First-principles data

Calculations on a dilute Fe solute in Ti5Al2C3 in R-3m with PBEsol yield an enthalpy of solution of Fe substituting for Al of 1.39 eV, a heat of solution of iron on the aluminum sublattice at the solubility limit of 1.99 eV and a Fe_Al defect relaxation volume ΔV_rel of -3.4 Å3.